Simulation summary

When the AgBiPI(11-20) surface in R3m (8.1 Å thin film) is calculated with PBEsol, the calculated energy gap is 0.72 eV. We ran PBE on IrPtCu<sub>2</sub>Al<sub>8</sub> in P422 and found that its calculated energy gap is 0.00 eV.